o-HfO₂ [Pca2₁, No. 29], interstitial H atom next to Si on the Hf site, charge 0, spin 1/2, about C1 symmetry, nucleus: Hf with 7 O at 2.09 to 2.28 Å, 3.29 Å from the atom with the most spin; r2SCAN on HSE06 geometries (remark: this charge is never the stable one; the electron may be partly the host's own; the isotropic part lacks core polarization); ¹⁷⁷Hf Fermi contact hyperfine interaction 7.30 MHz; ¹⁷⁷Hf anisotropic hyperfine parameter b (A∥ = a + 2b) 0.62 MHz
HfZrO4 [Pc], N on O's site next to Si on Hf's site, polar orthorhombic phase, Hf and Zr in alternate (001) planes, charge +2, spin 1/2, on the O site with 2 Hf and 2 Zr at a mean 2.19 Å, about C1 symmetry, nucleus: Hf with 7 O at 2.09 to 2.24 Å, 3.5 Å from the atom with the most spin; PBEsol on HSE06 geometries (remark: the isotropic part lacks core polarization); ¹⁷⁷Hf Fermi contact hyperfine interaction -4.44 MHz; ¹⁷⁷Hf anisotropic hyperfine parameter b (A∥ = a + 2b) -0.30 MHz